Crystal & Space group & Method & Remark & Enthalpy of formation [eV per atom] \\
\hline
Pr3NiGa10 & Pmmm, no. 47 & PBE & - & -0.56 \\
SnGe & R-3m, no. 166 & r2SCAN+rVV10 & doubtful: it includes the strain energy of another functional's geometry & 0.14 \\